r²SCAN gives a (110)-oriented surface of ZnNi2Mn in Fm-3m, No. 225 (thickness t = 6.0 Å) a density of states within about 0.2 eV of the Fermi level of 0.493 states/eV per atom and a largest spin moment on one atom of 4.032 μB. HSE predicts that SrPb4Se2S3 in Immm has a volume of 28 Å³ per atom. r²SCAN predicts that Sn4Ni2Ca3 in C2/m, No. 12 has a lattice constant a of 11.20 Å, a lattice constant b of 4.573 Å and a lattice constant c of 8.668 Å. r²SCAN gives a neutral Ga-site vacancy (12-fold site) in Ga5ZnSc in P4/mmm, No. 123 (28-atom host supercell) a mean outward shift of the defect site's first shell of neighbours of -0.120 Å and a largest shift of a host atom of 0.245 Å.